Crystal & Case & Theory & Quadrupole coupling eQVzz/h of ²⁷Al [MHz] & Field-gradient asymmetry η & Net spin on the atom (in its Voronoi cell) [electrons] & Net s spin on the atom (in its PAW sphere) [electrons] & Net p spin on the atom (in its PAW sphere) [electrons] & Net d spin on the atom (in its PAW sphere) [electrons] \\
\hline
wurtzite aluminium nitride & interstitial Al (Al$_\text{i}$), charge 0, spin 1/2, about Cs symmetry, nucleus: Al with 3 N at 1.85 to 2.00 Å and 6 Al at 2.30 to 2.57 Å, part of the defect, 2.3 Å from the atom with the most spin & HSE06 & -23.5 & 0.72 & 0.165 & -0.002 & 0.038 & 0.028 \\